With RPBE, we obtain for Cr→Al substitution (Cr in place of Al) at the Σ3 (111)[1-10] symmetric tilt GB in CsCl-structure RhAl (one solute atom per 0.61 nm²) (remark: not checked against measurements) a ΔE_seg for the lowest-energy segregation site, bulk RhAl substitutional reference (negative = attractive) of 0.03 eV.